Simulation summary

Calculations on monoclinic P21/c HfO2 co-doped with Ga (12.5%) and Ta (12.5%) on the cation sublattice (stress-free, Hf24Ga4Ta4O64 SQS supercell, one configuration) with PBEsol yield a mean static dielectric constant at fixed strain of 20.0, an ε_min^S (static, smallest principal value) of 16.8, an intermediate principal low-frequency dielectric constant at constant strain, ionic plus electronic of 20.7 and a maximum principal value of the clamped static dielectric tensor (constant strain) of 22.6.
Calculations on Pca2₁ Hf0.5Zr0.5O2 with 6.25% Ge on the cation sites ((001) film, in-plane biaxial strain -2%, a single quasi-random Hf15Zr15Ge2O64 configuration) with r²SCAN+rVV10 (remark: not checked against measurements) yield a mean static dielectric constant at fixed strain of 22.0, a static dielectric constant normal to the film at fixed strain of 25.1, an average ion-clamped dielectric constant ε∞ of 4.87, an ε11^S (static, a = long axis) of 18.3, a κ along b (static, fixed strain) of 22.7 and an ε33^S (static, polar axis c) of 25.1.
Calculations on rutile TiO2 with 1 Zn for Ti and 2 Ta for Ti in 8 formula units (lowest arrangement found, stress-free, space group Imm2, the ideal rutile cell's axes a ≤ b, single domain at 0 K and fixed strain) with PBEsol (remark: the same calculation in r2SCAN+rVV10 missed its lab check; functionals disagree on whether it's polar; the cell is polar, so this may be a frozen ferroelectric's response; undoped rutile TiO2 comes out much too soft) yield an avg. static dielectric constant κ of 192, a static dielectric tensor component εaa of 188, a static dielectric constant along b of 188 and a static dielectric tensor component εcc of 200.
Calculations on Pca2₁ Hf0.5Zr0.5O2 with 25% Ti on the cation sites (stress-free, Hf12Zr12Ti8O64 SQS supercell, one configuration) with LDA yield a mean static dielectric constant at fixed strain of 30.2, an ε11^S (static, a = long axis) of 26.7, a κ along b (static, fixed strain) of 34.7 and an ε33^S (static, polar axis c) of 29.4.